Simulation summary

Crystal & Space group & System & Method & Result \\
\hline
Rh$_2$Pt$_4$In$_7$Sn & #6 & - & HSE06 & heat of formation -0.49 eV/atom \\
(110)-oriented MgTiZn$_2$ surface & #225 & 11.1-Å-thick slab & PBEsol & work function Φ 4.37 eV \\